Simulation summary

r2SCAN+rVV10 predicts that ReO3Br (space group Cm) has a magnetic moment per atom of 0.00 μB per atom.

r2SCAN gives LiNbN2 (space group R-3m) a mean atomic volume of 10.4 Å³/atom.

r2SCANh predicts that tetragonal CdZnS2 (space group I-42d, tetragonal) has a computed E_g^dir of 2.61 eV, a density of 4.52 g/cm^3 and an E_compound − E_competing phases of 8 meV/atom.

LDA gives tetragonal KNi2Te2 (space group I4/mmm, tetragonal) a magnetic moment per atom of 0.00 μB per atom.

r2SCAN+U fit to orders predicts that CoMnF6 (space group R-3) has a width of the magnon spectrum from mapping the energies of magnetic orders onto a spin model of 10 meV, a Curie-Weiss temperature from energy mapping of 31 K and a spin-wave stiffness D from energy mapping of 14 meV Å².

DD-r2SCANH with spin-orbit coupling gives rhombohedral barium hexafluorosilicate (space group R-3m, rhombohedral) a computed band gap E_g of 13.82 eV.

r2SCAN gives tetragonal LiCoSn4 (space group I4/mcm, tetragonal) a largest local moment of 0.73 Bohr magnetons, a volume magnetization μ_0M of 0.00 T, an unsigned degree of spin polarisation at E_F of 0.0 % and an energy advantage of parallel spin alignment over the best alternative arrangement of -2 meV per magnetic atom.

PBE predicts that cubic LiMnNiSi (space group F-43m, cubic) has a magnetic moment per atom of 1.00 μB per atom.

r2SCAN gives orthorhombic MgV2O5 (space group Cmcm, orthorhombic) a mean atomic volume of 12.6 Å³/atom.

r2SCAN+U gives monoclinic LiV2O5 (space group C2/m, monoclinic) a magnetic moment per atom of 0.00 μB per atom.

r2SCAN predicts that hexagonal YZrFe8B2 (space group P6/mmm, hexagonal) has a largest local moment of 2.77 Bohr magnetons, a volume magnetization μ_0M of 1.25 T, an unsigned degree of spin polarisation at E_F of 12 % and an energy advantage of parallel spin alignment over the best alternative arrangement of 11 meV per magnetic atom.

r2SCAN predicts that LiAc2Si2O7 (space group P-421m) has a largest local moment of 0.04 Bohr magnetons, a volume magnetization μ_0M of 0.06 T, an unsigned degree of spin polarisation at E_F of 71 % and an energy advantage of parallel spin alignment over the best alternative arrangement of 44 meV per magnetic atom.

r2SCAN+rVV10 gives orthorhombic Na3MnO4 (space group Pmn21, orthorhombic) a formation energy of -1.87 eV/atom.

r2SCAN+rVV10 gives Pb3EuCl8 (space group R-3m) (remark: the crystal is unstable) an energy required to liberate one Cl2 molecule of 4.01 eV per molecule.

r2SCAN predicts that rhombohedral Ta5W2Re2Sn (space group R-3m, rhombohedral) has a mean atomic volume of 17.0 Å³/atom.

rev-vdW-DF2 gives rhombohedral PbBiSe2I (space group R3m, rhombohedral) a computed difference between the minimum direct gap and the fundamental band gap of the freestanding monolayer of 0.18 eV, a monolayer ionization potential of 6.22 eV, a vacuum-level shift from one side of a freestanding layer to the other of 0.06 eV, a computed band gap shift of the free-standing single layer relative to the bulk of 0.31 eV and a net magnetic moment per unit area of a freestanding monolayer of 0 μB per nm².

r2SCAN+rVV10 predicts that tetragonal Cs2MnO2 (space group I4/mmm, tetragonal) has a density of 4.44 g/cm^3 and an atomisation energy per atom of 3.60 eV/atom.

r2SCAN predicts that rhombohedral Cu3FePdO8 (space group R3m, rhombohedral) has a density of 5.62 g/cm^3, an E_compound − E_competing phases of 63 meV/atom and an atomisation energy per atom of 4.05 eV/atom.

HSE06 gives Nb2Se3S (space group P3m1) a computed band gap E_g of 0.00 eV.

r2SCAN predicts that monoclinic Ti4Be3Si3 (space group P21/m, monoclinic) has a modulus of rigidity of 84 GPa and a modulus of elasticity in tension of 211 GPa.

PBE gives orthorhombic HfVW (space group Imma, orthorhombic) a formation energy of -0.11 eV/atom.

r2SCAN+rVV10 predicts that LiEuBi (space group Pnma) has a largest local moment of 6.92 Bohr magnetons, a volume magnetization μ_0M of 1.00 T and an energy advantage of parallel spin alignment over the best alternative arrangement of 8 meV per magnetic atom.

r2SCAN+rVV10 predicts that RbTaCl6 (space group C2/c) has a density of 3.73 g/cm^3, an E_compound − E_competing phases of -82 meV/atom and an atomisation energy per atom of 4.02 eV/atom.

r2SCAN predicts that Y2Cr2C3 (space group C2/m) has a formation energy of -0.35 eV/atom.

HSE06 gives trigonal Li2Mg3SnTe2 (space group P3m1, trigonal) a computed E_g^dir of 1.53 eV.

r2SCAN predicts that tetragonal LuHfAs2 (space group P-4m2, tetragonal) (no spin) has a mean atomic volume of 28.7 Å³/atom.

r2SCAN gives orthorhombic KMnFeSe2 (space group Pmn21, orthorhombic) a computed band gap E_g of 0.61 eV.

r2SCAN gives tetragonal Ta2Ru4BeAs (space group P4/mmm, tetragonal) a modulus of rigidity of 46 GPa and a modulus of elasticity in tension of 130 GPa.

r2SCAN predicts that orthorhombic LiPbOBr (space group Pnma, orthorhombic) has a density of 5.66 g/cm^3, an E_compound − E_competing phases of -3 meV/atom and an atomisation energy per atom of 3.66 eV/atom.

r2SCAN gives NbN (space group Fm-3m) a magnetic moment per atom of 0.00 μB per atom.

r2SCAN+rVV10 predicts that trigonal La4Sn2BrCl3 (space group P3m1, trigonal) has a computed band gap E_g of 0.38 eV.

optB86b-vdW gives rhombohedral CaAgBr3 (space group R-3m, rhombohedral) a mean atomic volume of 30.2 Å³/atom.